First-principles data

transition-state theory on HSE06-D3(BJ)//r²SCAN+rVV10 run on Ge(110), with one H on each top Ge atom, etch step (*Ge)(*GeH)2Ge• + CHF3(g) → (*Ge)(*GeH)2GeF + CHF2(g) (the dangling bond taking F from CHF3), 1.36 nm² cell (remark: this method missed its lab check on barriers; semilocal DFT tends to lower or remove radicals' barriers) finished: base-10 logarithm of the reaction rate in s⁻¹ per unoccupied site, starting from the gaseous reactant at 1 Torr and 25 °C = -22.0, base-10 logarithm of the reaction rate in s⁻¹ per unoccupied site, starting from the gaseous reactant at 1 Torr and 250 °C = -11.2, base-10 logarithm of the reaction rate in s⁻¹ per unoccupied site, starting from the gaseous reactant at 1 Torr and 600 °C = -5.2, common logarithm of the rate coefficient in s⁻¹ for crossing the barrier from the adsorbed state at 25 °C = -13.9, common logarithm of the rate coefficient in s⁻¹ for crossing the barrier from the adsorbed state at 250 °C = -2.3
RPBE//r²SCAN+rVV10 run on α-cristobalite SiO2(101) with 4.9 single silanols per nm², reaction O-H* + SiMe2(OMe)2 → O-SiMe2(OMe)* + MeOH (first ligand exchange), 1.63 nm² cell (remark: r2SCAN+rVV10 missed its lab check on barriers; a higher saddle may lie on the way) finished: activation energy from the adsorbed state = 1.69 eV, TS energy relative to isolated reactants = 1.58 eV, activation barrier for the reverse reaction, starting from the adsorbed products = 1.87 eV
r²SCAN+rVV10 run on biaxially strained (−3.0%) clean Si(001)-(2×1), neutral N atom on Si's site, slab model with a 2.22 nm² lateral cell (remark: includes a rearrangement of the surface; the dopant has lost some of that site's bonds) finished: ⟨d(N–host)⟩ for N in atomic layer 2 = 1.81 angstrom
PBEsol ΔSCF on r²SCAN+rVV10 geometries run on bare TiN(100), surface Ti atom (bonded to H and 5 N; 0.1 Å above the adsorbate-free surface's top heavy atom; one of 2 alike) beside the adsorbed product of the step H2 → H* + H* (H2 dissociates at a bond to H), coverage 0.86 per nm² (remark: its lab check passed, but had no case like this; its calibration, in a metal, may not carry over; the product may have lower forms) finished: Ti 2p3/2 binding energy (referenced to the Fermi level, calibrated to one measured line) = 454.87 eV
HSE06 on r²SCAN+rVV10 geometries run on Al in place of Hf at the 180° domain wall on (010) in polar orthorhombic (Pca21) Hf0.5Zr0.5O2, with the tetragonal pattern kept and the polar layers in register, cations ordered in planes that alternate along c, at -1% biaxial strain across the polar axis, charge -1, defect at (0, 0, 0) of the non-polar parent's cell, one defect per 53 Å² of wall (remark: not checked against measurements; uncorrected for its images' field, which can attract the wall) finished: abs(ΔE) between the two domains = 0.000 eV
HSE06 ΔSCF on r²SCAN geometries run on zinc-blende InP, substitutional gallium impurity at the phosphorus site, charge +4, atom: P with 4 In at 2.55 to 2.72 Å and 1 Ga at 2.70 Å, 2.7 Å from the defect (remark: such values missed their lab check, which had only other elements; one k-point can split like atoms by about 0.3 eV) finished: ΔBE(P 2p) vs. defect-free bulk = 1.21 eV
r²SCAN+rVV10 run on a shorted capacitor of polar (Pca21) ZrO2 (001) between Au(111) electrodes, 8 cation planes thick, fcc Au strained to fit the film, abrupt single-domain model, polarization counted from cubic fluorite, planes counted from the interface that the polarization points away from (remark: not checked against measurements; an electrode reconstructed) finished: Bader charge averaged over the cations in cation plane 7 = 2.68 e, Bader charge averaged over the cations in cation plane 8 = 2.56 e
HISS run on monoclinic HfO₂ (P2₁/c, no. 14), iron in an interstitial position, spin state with total moment 3 μB for defect charge +1 and 2 μB for defect charge 0 (remark: one vibration describes it poorly; such values missed their lab check) finished: Huang–Rhys factor on the q = +1 potential energy surface, starting from the q = 0 structure = 69, effective phonon energy at charge +1, +1/0 configuration coordinate = 17 meV, effective phonon energy at charge 0, +1/0 configuration coordinate = 20 meV